Simulation summary

HSE06+rVV10 on r2SCAN+rVV10 geometries gives single Sb atom on freestanding 1H-phase MoS2 monolayer with both S atoms removed from each of two neighbouring columns (remark: the same calculation in r2SCAN+rVV10 missed its lab check) a binding energy (at its deepest site, against the free atom, positive if bound) of 3.84 eV, an energy relative to the free atom (at the transition state for passing through) of -1.79 eV, an energy relative to an adatom on the pristine sheet (at its deepest site) of -3.53 eV and an energy relative to an adatom on the pristine sheet (at the transition state for passing through) of -1.49 eV. r2SCAN+rVV10 predicts that the reaction Si-O + H2 → Si-H + H-O of one molecule with one Si-O bond in Si2N2O in the amorphous state (saddle-point configuration for one bond chosen for a low-lying TS, originally 1.63 Å long, with target Si attached to 3 O and 1 N and departing O to 2 Si at 120° relative to the bond) (remark: a learned potential made the glass; the attacked bond doesn't fully break) has a Bader charge of the attacked Si of 3.16 e, a Bader charge of the leaving O of -1.55 e, a Bader charge of the molecule's attacking H of -0.50 e and a Bader charge of the transferred H of 0.44 e. HSE06 ΔSCF on r2SCAN+rVV10 geometries gives a Sn atom (in C8H25N4Sn; bonded to 4 N, and to O of the surface) of reacted Sn(NMe2)4 (turned into C8H25N4Sn (with H from the slab, on Ga and O)) on am-InGaZnO4 with a surface OH concentration of 6.9 per nm² (0.86 nm⁻² coverage) (remark: its lab check passed, but had no case like this; one small patch, and a learned potential made the glass; the surface is metastable, as it has a lower form; its calibration, in a metal, may not carry over; other products may be lower) a core-level Sn 3d5/2 binding energy (from the vacuum level of the adsorbate-free surface, calibrated to one measured line) of 492.13 eV. r²SCAN gives an In atom (bonded to 6 O; 3.39 Å from the defect) at interstitial H (charge +1; as a hydroxyl; nearest metals In at 2.5 Å, In at 2.6 Å, Zn at 2.8 Å, In at 3.1 Å and Ga at 3.3 Å) in amorphous In-Ga-Zn oxide (In:Ga:Zn = 10:1:1) (remark: such values missed their lab check, which had only other elements; a learned potential made the glass) a quadrupole coupling C_Q of ¹¹⁵In of 183 MHz and a field-gradient asymmetry η of 0.73. rev-vdW-DF2 predicts that N on S's site in free-standing monolayer 1T-HfS2 has a most stable charge with Fermi level in mid gap of -1 e. LAK on r2SCAN geometries gives a Ga atom (bonded to 4 O at 1.83 to 1.87 Å) in amorphous In-Ga-Zn-O (In:Ga:Zn = 1:2:1) (pristine, quenched model 2) (remark: such values missed their lab check; a learned potential made the glass) a quadrupole coupling C_Q of ⁷¹Ga of -14.7 MHz. GGA-PBEsol predicts that cluster of 2 Rh atoms on Si(111) terminated by a single H on each top Si atom (most stable structure found, including reactions with the surface) (remark: the same calculation in r2SCAN+rVV10 missed its lab check; it reacts with the surface, and a lower structure may well be missing) has a binding energy per atom against isolated adatoms (positive if bound) of 0.04 eV, an energy per atom relative to the bulk metal of 0.88 eV and a binding energy per atom against free atoms (positive if bound) of 5.80 eV. GGA-PBEsol predicts that wurtzite AlN with Ca on 4.17% of the cation sites and Ta on 2.08% of the cation sites (stress-free, one quasi-random Al45Ca2TaN48 cell) (remark: the same calculation in r2SCAN+rVV10 missed its lab check) has an electromechanical coupling kt² of 8.9 %. r2SCAN+rVV10 gives the reaction Si-N + H2S → Si-SH + H-N of one molecule with one Si-N bond in non-crystalline SiCN hydrogenated to 39 at.% H (cell formula Si36N22C28H54) (one reaction site selected for a low transition state, bond length 1.71 Å, 4 N on the attacked Si, 1 H and 2 Si on the leaving N, angles to that bond at N of 112° and 127°) (remark: the glass is a bond-switching model; the attacked bond doesn't fully break; the product is barely a minimum) a zero-point correction to the reaction energy (from the free gas and the empty glass) of 0.18 eV. r2SCAN on r2SCAN+rVV10 geometries predicts that an O atom (bonded to B and C; one of 3 alike) of gaseous triethoxyborane (B(OEt)3) (single molecule in vacuum) has a Bader charge of O (ground state) of -1.38 e and a Bader charge of O (with the core hole, counting its charge) of -0.78 e. optB86b-vdW on r2SCAN geometries predicts that cobalt diffusing by the vacancy mechanism in trigonal vanadium nitride (V2N) (space group P-31m) (on the V sublattice, in a pair with one V vacancy) has a magnetic moment of Co (at the transition state) of 0.01 μB. PBE0-D3(BJ)//ωB97X-D3(BJ) predicts that the gas-phase dissociative ionization e⁻ + AsHPh → AsPh⁺ + H + 2 e⁻ (remark: not checked against measurements) has a thermochemical threshold energy at 0 K of 10.55 eV. CCSD(T) with measured sublimation enthalpies gives the reaction IrCp(CO)2(g) + 23/4 O2(g) → Ir(s) + 5 CO2(g) + 2 CO(g) + H2(g) + 3/2 H2O(g) a reaction enthalpy at 298 K of -24.74 eV. rev-vdW-DF2 gives the elementary step AlH2F* → AlH2* + F* on the Al-terminated (110) surface of γ-TiAl (remark: this method puts whole depositions too far uphill; a bond is so stretched that an adsorbate may be little more than its pieces) a reaction energy (each species adsorbed separately) of 0.48 eV. rev-vdW-DF2 predicts that an ordered monolayer of the phosphonic acid C12H11O3P (R-PO(OH)2 → RPO3H* + H*, R = biphenyl-4-yl, H* on a surface anion) on bare anatase TiO2(101) (3.45 molecules per nm², 2 per cell) (remark: this kind of calculation missed its lab check; such changes were mostly too negative) has a change in work function on coating (the step in the vacuum level, with no band bending) of -1.62 eV. r2SCAN+rVV10 gives Sn-doped polar orthorhombic (Pca2_1) HfO2 with Sn on 6.25% of the cation sites and uncompensated vacancies on 1.56% of the O sites (at zero stress, single quasirandom Hf30Sn2O63 supercell without domain walls, tensor axes: 1 long axis, 3 along P (P = 0 in fluorite)) (remark: not checked against measurements) an elastic constant C44 of 93 GPa, an elastic constant C55 of 90 GPa and an elastic constant C66 of 128 GPa.